## GaAlSb$_{2}$ (space group P$\bar{4}$m2, #115), gallium-site sodium (Na$_{Ga}$), ordered alloy
r2SCAN+rVV10 results
QTAIM charge of the Na atom with the defect in the -1 charge state: 0.77 e
QTAIM charge of the Na atom with the defect in the -2 charge state: 0.77 e

## MgZn$_{7}$Se$_{8}$ (space group F$\bar{4}$3m, #216), sodium interstitial (Na$_{i}$), ordered alloy
r²SCAN results
QTAIM charge of the Na atom with the defect in the +1 charge state: 0.82 e